{"compound": "adsorbed SiCl4 → adsorbed SiCl3 + adsorbed Cl on Co/Si-terminated CoSi(100) bearing 0.6 iPr-dad ligands per nm²", "system": "1.56 nm² cell, iPr-dad: 1,4-diisopropyl-1,4-diazabutadiene", "method": "RPBE//rev-vdW-DF2", "remark": "any barrier to entering the layer is left out; DFT didn't follow the whole path", "transition-state level on the energy profile, with the gas-phase reactant as zero [eV]": 1.00}
{"compound": "reaction Si2H6* → SiH3SiH2* + H* on Si-terminated PtSi(011) (axes b < a < c) precovered with 4.4 PF3 per nm²", "system": "simulation cell of 1.58 nm² in the surface plane", "method": "RPBE//rev-vdW-DF2", "remark": "the layer has a lower arrangement that the search missed; the barrier may be too high, as the path starts above the reactants' lowest state; counts from the reactant's rearranged layer; the top may be too high, as its layer is in a higher form than the reactant's; the search may have missed a lower arrangement of the layer", "transition-state level on the energy profile, with the gas-phase reactant as zero [eV]": 2.38, "ΔETS relative to the clean surface (gas-phase reference for both) [eV]": 1.88}
{"compound": "the reaction CH3CH2OH* → CH3CHOH* + H* on Ru(0001) precovered with 1.3 dmpd per nm²", "system": "1.59 nm² cell, dmpd: 2,4-dimethylpentadienyl", "method": "optB88-vdW//rev-vdW-DF2", "remark": "the same calculation in rev-vdW-DF2 missed its lab check on clean surfaces' barriers; any barrier to entering the layer is left out", "transition-state level on the energy profile, with the gas-phase reactant as zero [eV]": 0.03}
{"compound": "scission of surface-bound Zn(C2H5)2 into surface-bound Zn(C2H5) and C2H5 on Mo(110) predosed with Cl to 8.0 atoms/nm²", "system": "simulation cell of 1.12 nm² in the surface plane", "method": "optB88-vdW//rev-vdW-DF2", "remark": "the same calculation in rev-vdW-DF2 missed its lab check on clean surfaces' barriers; the saddle has no imaginary mode on a rigid slab; the layer rearranges into a higher form than its reference, and a lower one may exist", "transition-state level on the energy profile, with the gas-phase reactant as zero [eV]": -0.27, "ΔETS relative to the clean surface (gas-phase reference for both) [eV]": 1.42}
{"compound": "reaction RhCp(CO)2* → Rh(cyclo[CCHCHCHCH])(CO)2* + H* on Rh(211) precovered with 7.9 NH per nm²", "system": "simulation cell of 1.78 nm² in the surface plane", "method": "r2SCAN+rVV10//rev-vdW-DF2", "remark": "the same calculation in rev-vdW-DF2 missed its lab check on clean surfaces' barriers; the barrier may be too low, as DFT didn't follow the whole path; DFT didn't follow the whole path; the saddle is mainly another motion than the bond's breaking; the slab's lower magnetic state isn't used", "transition-state level on the energy profile, with the gas-phase reactant as zero [eV]": -2.61}
{"compound": "reaction Al(dmap)(CH3)2* → Al(CH3)2* + dmap* on Ni(111)", "system": "dmap: 1-dimethylamino-2-propoxide", "method": "r2SCAN+rVV10//rev-vdW-DF2", "remark": "the same calculation in rev-vdW-DF2 missed its lab check; only an estimate, as no saddle converged; further bonds break past the saddle", "transition-state level on the energy profile, with the gas-phase reactant as zero [eV]": -0.46}
{"compound": "the reaction Ti(C6H6)2* → Ti(C6H6)* + C6H6* on Si-terminated C54-TiSi2(111) precovered with 13.2 H per nm²", "system": "1.82 nm² cell", "method": "RPBE//rev-vdW-DF2", "remark": "the layer has a lower arrangement that the search missed; the surface itself rearranges; counts from the reactant's rearranged layer; the search may have missed a lower arrangement of the layer; may include a further rebuilding of the surface; any barrier to entering the layer is left out; DFT didn't follow the whole path; the saddle is mainly another motion than the bond's breaking", "transition-state level on the energy profile, with the gas-phase reactant as zero [eV]": 1.51}
{"compound": "reaction SiH3CH3* → SiH2CH3* + H* on Si-terminated CoSi2(111) precovered with 1.8 PF3 per nm²", "system": "simulation cell of 1.12 nm² in the surface plane", "method": "r2SCAN+rVV10//rev-vdW-DF2", "remark": "the same calculation in rev-vdW-DF2 missed its lab check on clean surfaces' barriers; any barrier to entering the layer is left out", "transition-state level on the energy profile, with the gas-phase reactant as zero [eV]": 0.01}
{"compound": "the reaction TiCpCl3* → Ti(cyclo[CCHCHCHCH])Cl3* + H* on Al-terminated Al3Ti(110) precovered with 7.1 CH3 per nm²", "system": "1.4 nm² cell", "method": "optB88-vdW//rev-vdW-DF2", "remark": "the same calculation in rev-vdW-DF2 missed its lab check on clean surfaces' barriers; the layer has a lower arrangement that the search missed; the search may have missed a lower arrangement of the layer; the layer is metastable", "transition-state level on the energy profile, with the gas-phase reactant as zero [eV]": 1.68}
{"compound": "SiH3Cl* → SiH3* + Cl* on Br-precovered, Si-terminated TaSi2(10-12) (7.9 Br/nm²)", "system": "simulation cell of 1.53 nm² in the surface plane", "method": "r2SCAN+rVV10//rev-vdW-DF2", "remark": "the same calculation in rev-vdW-DF2 missed its lab check on clean surfaces' barriers; the layer has a lower arrangement that the search missed; the surface itself rearranges; the layer rearranges into a higher form than its reference, and a lower one may exist; may include a further rebuilding of the surface", "transition-state level on the energy profile, with the gas-phase reactant as zero [eV]": 1.76}
{"compound": "reaction IrCl(CO)3* → IrCl(CO)2* + CO* on Si-terminated IrSi(011) (axes b < a < c) precovered with 7.6 Si per nm²", "system": "simulation cell of 1.57 nm² in the surface plane", "method": "rev-vdW-DF2", "remark": "this method missed its lab check on clean surfaces' barriers; only an estimate, as no saddle converged", "transition-state level on the energy profile, with the gas-phase reactant as zero [eV]": -2.25, "ΔETS relative to the clean surface (gas-phase reference for both) [eV]": 0.66}
{"compound": "reaction Al(CH3)3* → Al(CH3)2* + CH3* on Al-terminated γ-TiAl(110) precovered with 17.5 F per nm²", "system": "simulation cell of 1.37 nm² in the surface plane", "method": "r2SCAN+rVV10//rev-vdW-DF2", "remark": "the same calculation in rev-vdW-DF2 missed its lab check on clean surfaces' barriers; the layer has a lower arrangement that the search missed; the barrier may be too high, as the path starts above the reactants' lowest state; the surface itself rearranges; the search may have missed a lower arrangement of the layer; may include a further rebuilding of the surface; any barrier to entering the layer is left out; the slab's lower magnetic state isn't used", "transition-state level on the energy profile, with the gas-phase reactant as zero [eV]": -0.30}
{"compound": "cleavage of RhCl3* into RhCl2* and Cl* on RhAl(110) with Al/Rh termination and 5.9 preadsorbed Cl per nm²", "system": "simulation cell of 1.01 nm² in the surface plane", "method": "optB88-vdW//rev-vdW-DF2", "remark": "the same calculation in rev-vdW-DF2 missed its lab check on clean surfaces' barriers; the saddle has no imaginary mode on a rigid slab; any barrier to entering the layer is left out", "transition-state level on the energy profile, with the gas-phase reactant as zero [eV]": -3.11}
{"compound": "reaction Ir(EtCp)(chd)* → Ir(EtCp)* + chd* on Ir(100)", "system": "chd: 1,3-cyclohexadiene", "method": "RPBE//rev-vdW-DF2", "remark": "a much lower path may exist; DFT didn't follow the whole path", "transition-state level on the energy profile, with the gas-phase reactant as zero [eV]": 3.81}
{"compound": "bond scission in SiI2* yielding SiI* + I* on Si-terminated NbSi2(10-12) after adsorption of an additional 15.6 Si atoms nm⁻²", "system": "simulation cell of 1.53 nm² in the surface plane", "method": "rev-vdW-DF2", "remark": "this method missed its lab check on clean surfaces' barriers; the layer has a lower arrangement that the search missed; the surface itself rearranges; the layer is metastable", "transition-state level on the energy profile, with the gas-phase reactant as zero [eV]": -2.47}
{"compound": "reaction Si2Cl6* → 2 SiCl3* on Ni/Si-terminated NiSi(111) precovered with 1.9 Me-amd per nm²", "system": "1.54 nm² cell, Me-amd: N,N'-dimethylacetamidinate", "method": "RPBE//rev-vdW-DF2", "remark": "the search may have missed a lower arrangement of the layer; only an estimate, as no saddle converged", "transition-state level on the energy profile, with the gas-phase reactant as zero [eV]": 1.85}
{"compound": "reaction SiHCl3* → SiHCl2* + Cl* on Si-terminated MnP-type RhSi(011) (axes b < a < c) precovered with 7.6 Cl per nm²", "system": "simulation cell of 1.58 nm² in the surface plane", "method": "RPBE//rev-vdW-DF2", "remark": "the layer rearranges into a higher form than its reference, and a lower one may exist", "transition-state level on the energy profile, with the gas-phase reactant as zero [eV]": 3.58}
{"compound": "WO2Cl2(a) → WOCl2(a) + O(a) on Si-terminated t-WSi2(112) predosed to a coverage of 5.6 I atoms/nm²", "system": "simulation cell of 1.24 nm² in the surface plane", "method": "RPBE//rev-vdW-DF2", "remark": "the surface itself rearranges; counts from the reactant's rearranged layer; the top may be too high, as its layer is in a higher form than the reactant's; may include a further rebuilding of the surface", "transition-state level on the energy profile, with the gas-phase reactant as zero [eV]": 2.16, "ΔETS relative to the clean surface (gas-phase reference for both) [eV]": 2.44}
{"compound": "reaction Cu(iPr-amd)* → Cu* + iPr-amd* on Al-terminated θ-CuAl2(001) precovered with 2.7 CH3CH(CH2)CH3 per nm²", "system": "1.83 nm² cell, iPr-amd: N,N'-diisopropylacetamidinate", "method": "r2SCAN+rVV10//rev-vdW-DF2", "remark": "the same calculation in rev-vdW-DF2 missed its lab check on clean surfaces' barriers; the surface itself rearranges; counts from the reactant's rearranged layer; the search may have missed a lower arrangement of the layer", "transition-state level on the energy profile, with the gas-phase reactant as zero [eV]": -3.98, "ΔETS relative to the clean surface (gas-phase reference for both) [eV]": -0.04}
{"compound": "Ni(iPr-amd)2* → Ni(CH3CH(CH3)NC(CH3)NC(CH3)CH3)(iPr-amd)* + H* on Al/Ni-terminated NiAl(110) with 1.8 CH3CH(CH2)CH3 per nm² preadsorbed", "system": "1.64 nm² cell, iPr-amd: N,N'-diisopropylacetamidinate", "method": "RPBE//rev-vdW-DF2", "remark": "any barrier to entering the layer is left out", "transition-state level on the energy profile, with the gas-phase reactant as zero [eV]": 3.51}
{"compound": "reaction Ru(chd)(CO)3* → Ru(chd)(CO)2* + CO* on Al-terminated RuAl(100) precovered with 22.3 Ru per nm²", "system": "1.61 nm² cell, chd: 1,3-cyclohexadiene", "method": "rev-vdW-DF2", "remark": "this method missed its lab check on clean surfaces' barriers; the barrier may be too high, as the path starts above the reactants' lowest state; the search may have missed a lower arrangement of the layer", "transition-state level on the energy profile, with the gas-phase reactant as zero [eV]": -4.91}
{"compound": "the reaction SiH2Cl2* → SiHCl2* + H* on Ni-terminated δ-Ni2Si(100) (axes b < a < c) precovered with 5.7 Cl per nm²", "system": "1.05 nm² cell", "method": "rev-vdW-DF2", "remark": "this method missed its lab check on clean surfaces' barriers", "transition-state level on the energy profile, with the gas-phase reactant as zero [eV]": -0.94, "ΔETS relative to the clean surface (gas-phase reference for both) [eV]": 0.85}
{"compound": "H elimination from cyclo[CH(CH3)CH2CH2CH2CH2]* to cyclo[C(CH3)CH2CH2CH2CH2]* + H* on HfSi(210) with Si termination (axes b < c < a)", "method": "RPBE//rev-vdW-DF2", "transition-state level on the energy profile, with the gas-phase reactant as zero [eV]": 1.63}
{"compound": "SiFI3* ⟶ SiFI2* + I* on the Si-terminated ZrSi2(021) surface (c < a < b)", "method": "RPBE//rev-vdW-DF2", "remark": "the saddle is mainly another motion than the bond's breaking", "transition-state level on the energy profile, with the gas-phase reactant as zero [eV]": 0.33}
{"compound": "the reaction Al(CH3)2Cl* → Al(CH3)Cl* + CH3* on Al/Co-terminated CoAl(110) precovered with 14.3 Al per nm²", "system": "0.91 nm² cell", "method": "optB88-vdW//rev-vdW-DF2", "remark": "the same calculation in rev-vdW-DF2 missed its lab check on clean surfaces' barriers", "transition-state level on the energy profile, with the gas-phase reactant as zero [eV]": -1.62}
{"compound": "the reaction SiCl2I2* → SiCl2I* + I* on Si/Ti-terminated Ti5Si3(0001)", "method": "RPBE//rev-vdW-DF2", "remark": "the program warned about an electronic state; it probably has a faster way to split; a reactant or product has no intact minimum", "transition-state level on the energy profile, with the gas-phase reactant as zero [eV]": -1.27}
{"compound": "reaction MoH2Cp2* → MoHCp2* + H* on Si-terminated tetragonal MoSi2(112) precovered with 4.8 CH3 per nm²", "system": "simulation cell of 1.65 nm² in the surface plane", "method": "RPBE//rev-vdW-DF2", "remark": "the surface itself rearranges; the layer rearranges into a higher form than its reference, and a lower one may exist", "transition-state level on the energy profile, with the gas-phase reactant as zero [eV]": 2.89}
{"compound": "reaction Si2H6* → 2 SiH3* on Ru/Si-terminated CsCl-type RuSi(110) precovered with 7.2 Cl per nm²", "system": "simulation cell of 0.97 nm² in the surface plane", "method": "r2SCAN+rVV10//rev-vdW-DF2", "remark": "the same calculation in rev-vdW-DF2 missed its lab check on clean surfaces' barriers; the surface itself rearranges; the layer rearranges into a higher form than its reference, and a lower one may exist; any barrier to entering the layer is left out", "transition-state level on the energy profile, with the gas-phase reactant as zero [eV]": -1.19}